First-principles data

ordered Sc$_{2}$S$_{2}$Te$_{0.5}$Se$_{0.5}$ [Imm2, No. 44] / LDA (remark: doubtful) / conduction-band effective mass 3.28 m_e
SrAl$_{2}$Po$_{4}$ [I422, No. 97] / AK13 / hole effective mass m$_{h}$* harmonically averaged over directions 0.318 m_e